| compound | space group | system | theory | remark | result |
|---|---|---|---|---|---|
| vapor-phase elimination of atomic Cl from BCl(AsH3) to give B(AsH3) | - | - | CCSD(T)//ωB97X-D3(BJ) | not checked against measurements; the neutral has a lower form | bond cleavage energy at 0 K 5.03 eV |
| TiO2 with a rutile-type crystal structure | - | (111) film clamped to the lattice of RuO2, space group C2/m, the ideal rutile cell's axes a ≤ b | PBEsol on r2SCAN+rVV10 geometries | this method missed its lab check | high-frequency dielectric constant along a 7.30; ε^∞_bb 7.30; c-axis electronic dielectric constant 8.57 |
| amorphous WO3 with 4.1 OH/nm² (model of the native oxide on W) | - | reaction O-H* + Ru(PhEt)(Et-chd) → O-Ru(Et-chd)(PhEt·H)* (Ru(PhEt)(Et-chd) = (1-ethyl-1,4-cyclohexadiene)(ethylbenzene)ruthenium), 1.46 nm² cell | r2SCAN+rVV10 | this method missed its lab check on barriers; a lower path may exist; one patch of a glass that a learned potential made | apparent barrier (transition state vs. separated reactants) -0.48 eV; largest step barrier relative to a minimum on the path 1.13 eV |
| first transition structure in the reaction where the H2PO4⁻ anion cleaves the Si–N bond of Si(NHSiH3)2F–NHSiH3 (a molecular model of silicon nitride) in water | - | 3 further explicit waters, etchant at 1 mol/L, associative path; at this point: Si-O forms | ωB97M-V/SMD//B3LYP-D4 | - | WBI of the Si–N bond to the leaving group 0.71; IAO partial charge of the central Si 1.81 e; partial charge on the leaving nitrogen from intrinsic atomic orbital analysis -1.17 e; WBI(Si–O, forming) 0.14 |
| amorphous Al2O3 with 7.2 OH per nm² | - | reaction C4H4N* + H2 → pyrrole + H* at a full inhibitor layer of pyrrole (bound by pyrrole + OH* → C4H4N* + H2O; 2.7 per nm²), 1.11 nm² cell, gas at 10 Pa | transition-state theory on rev-vdW-DF2//r2SCAN+rVV10 | r2SCAN+rVV10 missed its lab check on layers' densities and losses; a higher saddle may lie on the way; one patch of a glass that a learned potential made; the slab has a lower form | Arrhenius parameter E_a for the rate constant from the adsorbed state at 250 °C 1.76 eV; log k (base 10, k in s⁻¹) for the surface reaction from the adsorbed state at 250 °C -6.0; log10(k_−1/s⁻¹) for the reverse step at 250 °C 5.6; log10 of the reactive sticking coefficient at 250 °C -19.6 |
| a-InGaZnO (In:Ga:Zn = 1:1:4) | - | H atom (of a hydroxyl; nearest O at 0.987 and 1.90 Å; its O has Zn at 2.05 Å (which has 4 O), Zn at 2.05 Å (4 O), Zn at 2.15 Å (4 O)) at interstitial H (charge +1; as a hydroxyl; nearest metals Zn at 2.5 Å, Zn at 2.5 Å, Zn at 2.6 Å, Zn at 2.7 Å and Ga at 3.2 Å) | LAK on r2SCAN geometries | such values missed their lab check, which had only other elements; a learned potential made the glass | C_Q(²H) 0.231 MHz; electric-field-gradient (EFG) asymmetry η 0.02 |
| Cl_O in a-Ga2O3 | - | charge +1, as a chloride ion, with Cl bonded to Ga at 2.19 Å, Ga at 2.53 Å, Ga at 2.55 Å | r²SCAN | a learned potential made the glass | highest harmonic LVM wavenumber of the defect in a rigid host 341 cm⁻¹; Bader charge on that Cl atom -0.62 e |
| an adlayer of Cp on Ru(10-11) | - | 1.59 nm² cell | optB88-vdW//rev-vdW-DF2 | not checked against measurements | integral formation energy per adsorbate at 0.6 nm⁻², CH4(g)/H2(g) references 3.43 eV; integral formation energy per adsorbate at 1.3 nm⁻², CH4(g)/H2(g) references 3.52 eV; integral formation energy per adsorbate at 1.9 nm⁻², CH4(g)/H2(g) references 3.62 eV; integral formation energy per adsorbate at 2.5 nm⁻², CH4(g)/H2(g) references 3.68 eV; integral formation energy per adsorbate at 3.2 nm⁻², CH4(g)/H2(g) references 3.87 eV; integral formation energy per adsorbate at 3.8 nm⁻², CH4(g)/H2(g) references 4.12 eV |
| perovskite cell of 4 SrTiO3 units with co-substitution of 1 Sr by La and 1 Ti by Al | - | lowest arrangement found, (001) film at +2% biaxial strain, space group P1 | r2SCAN+rVV10 | not checked against measurements; for one orientation of the dopants | O contribution to the valence band maximum 0.97; Ti-projected weight of the conduction band edge 0.92; O-projected weight of the conduction band edge 0.05 |
| carbon-doped oxide (SiCOH) with one CH3 per Si (amorphous Si22C22O33H66 model) | - | one HCl molecule, at one cell's bottleneck, centred 1.44 Å from the nearest atom of the undisturbed glass, closest contact H to O 1.96 Å | r2SCAN+rVV10 | not checked against measurements; the glass is a bond-switching model; a lower path may be missing; the top is approximate, as no saddle converged | bottleneck energy of the easiest permeation path through the glass, relative to the permeant in vacuum 0.02 eV; E_TS − E_min for diffusion (TS: highest point of the easiest path through the glass, min: lowest-energy site) 0.51 eV; ZPE-corrected minus uncorrected permeation barrier 0.06 eV |
| SiH3 adsorbed on Mo(110) precovered with 8.0 O per nm² | - | 1.12 nm² cell | r2SCAN+rVV10//rev-vdW-DF2 | the same calculation in rev-vdW-DF2 missed its lab check on clean surfaces; the layer rearranges into a higher form than its reference, and a lower one may exist; an adsorbed state may be short-lived | formation energy relative to SiH4(g) and H2(g) -1.46 eV; shift in adsorption energy vs. the clean surface (positive if weaker) 0.91 eV |
| bond scission in a free Se(CF3)Cl molecule to form SeCl and CF3 | - | - | B2GP-PLYP-D3(BJ)//ωB97X-D3(BJ) | not checked against measurements | bond cleavage energy at 0 K 2.42 eV |
| gas-phase dissociative ionization e⁻ + HfCl4(py) → HfCl3(py)⁺ + Cl + 2 e⁻ | - | py: pyridine | ωB97M-V//ωB97X-D3(BJ) | not checked against measurements | thermochemical onset at 0 K 10.38 eV |
| gaseous Co(O)H2⁻ | - | triplet, anion of: dihydridooxocobalt | ωB97X-D3(BJ) | a ground state's spin is unsure | E_ZPE 0.346 eV |
| polar orthorhombic (Pca21) Hf0.5Zr0.5O2 with Al on 6.25% of the cation sites and compensating vacancies on 1.56% of the O sites | - | (001) film at -3% biaxial strain, one quasi-random Hf15Zr15Al2O63 cell | r²SCAN | not checked against measurements | a lattice parameter 5.103 Å; b 4.879 Å; c-axis lattice constant 5.159 Å |
| neutral Sn atom interacting with a neutral Hg atom in vacuum | - | lowest electronic state found, relative to the separate atoms | scalar-relativistic MP2 | not checked against measurements | pair interaction energy at an interatomic distance of 1.5 Å 38.91 eV; pair interaction energy at an interatomic distance of 1.6 Å 25.08 eV; pair interaction energy at an interatomic distance of 1.8 Å 10.14 eV; pair interaction energy at an interatomic distance of 2 Å 3.728 eV; pair interaction energy at an interatomic distance of 2.2 Å 1.002 eV; pair interaction energy at an interatomic distance of 2.4 Å -0.067 eV |
| aqueous [HfCl3(OH)(H2O)2] | - | octahedral, singlet | ωB97M-V/SMD//B3LYP-D4 with 12 explicit outer waters | - | Σq_IAO(outer H2O) 0.37 e |
| 4H-silicon carbide | P6_3mc, #186 | pair made of a silicon vacancy defect and a substitutional oxygen impurity at the carbon site, 4H polytype, charge 0, spin 1, on the hexagonal site of C and the quasi-cubic site of Si, about Cs symmetry, nucleus: Si with 4 C at 1.84 to 1.90 Å, 1.84 Å from the atom with the most spin, mean of 2 alike | HSE06 | the isotropic part lacks core polarization | Fermi-contact hyperfine coupling a for silicon-29 12.0 MHz; ²⁹Si dipolar hyperfine coupling T (A∥ = a_iso + 2T) -0.77 MHz |
| amorphous In-Ga-Zn oxide (In:Ga:Zn = 5:1:3) | - | Zn atom (bonded to 4 O; 2.56 Å from the defect) at interstitial H (charge +1; as a hydroxyl; nearest metals Ga at 2.4 Å, Zn at 2.5 Å, Zn at 2.6 Å, Zn at 3.1 Å and Ga at 3.2 Å) | r²SCAN | not checked against measurements; a learned potential made the glass; includes a lasting rearrangement of the glass; without the cell's charged background, about 0.2 eV higher per unit of positive charge; with the core hole its sign may differ | Zn 1s BE shift (initial state only) vs. mean Zn BE of the defect-free film -0.03 eV; Zn 1s binding energy shift in the initial-state approximation, relative to the same atom without the defect 0.03 eV |
| Al–Sb bond oxidation in Al(OH)2(H2O)-SbH2 (AlSb cluster model) by aqueous H2O2 | - | 3 further explicit waters, etchant at 1 mol/L, an alternative to the lowest path found, multistep oxidation | r2SCAN-D4/SMD//B3LYP-D4 | this method missed its lab check; the metal has fewer neighbors than in many solids, so may react far more easily than its film; the metal may hold too few waters; ωB97M-V's barriers on metals are below measured ones | Gibbs free energy barrier at 25 °C (largest rise from the reactants or any preceding minimum) 20.4 kJ/mol |
| N vacancy near the Si3N4/polar-GaN interfaces | - | 5.3 Å into the amorphous Si3N4 from interface 2, the N face, (000-1), of GaN against Si3N4, at a site bonded to 3 Si | HSE06 | one site in one model; includes a wider rearrangement of the stack; the defect moves or rebonds away from this site; not converged with the cell's size; this method missed its lab check | E_t − E_v (+3/+1), GaN 1.59 eV; (+3/+1) charge transition level below the CBM of GaN 1.62 eV; (+3/+1) charge transition level above the VBM of amorphous Si3N4 1.15 eV; conduction band minimum of amorphous Si3N4 minus the (+3/+1) charge transition level 3.30 eV |
| cubic yttrium oxide | - | pair made of a substitutional nitrogen impurity at the oxygen site and a substitutional fluorine impurity at the oxygen site, in its lowest form at each charge | DD-r2SCAN | the pair may not be bound; not checked against measurements | transition level ε(3+/+) measured from the VBM 2.05 eV; pressure coefficient of ε(+3/+1) − E_V -11 meV/GPa; d(E_C − E_T)/dp, +3/+1 level 40 meV/GPa |
| gaseous FeCpH(CO)2⁺ | - | doublet, cation of: dicarbonyl(cyclopentadienyl)hydridoiron | ωB97X-D3(BJ) | - | Cp–Fe–H bond angle 111 deg |
| reaction SiH4* → SiH3* + H* on Ni/Si-terminated NiSi(111) precovered with 1.9 (Cp) per nm² | - | 1.54 nm² cell | harmonic transition-state theory on r2SCAN+rVV10//rev-vdW-DF2 | the same calculation in rev-vdW-DF2 missed its lab check on clean surfaces' barriers; the surface itself rearranges | base-10 logarithm of the forward reaction rate constant in s⁻¹ at 200 °C 13.0; base-10 logarithm of the forward reaction rate constant in s⁻¹ at 300 °C 12.8; base-10 logarithm of the forward reaction rate constant in s⁻¹ at 400 °C 12.4; log10 of the backward rate constant in site⁻¹ s⁻¹ at 300 °C and unit coverages 1.5; common logarithm of the reaction probability per surface collision from the gas phase at 300 °C, layer blocking not included 0.0 |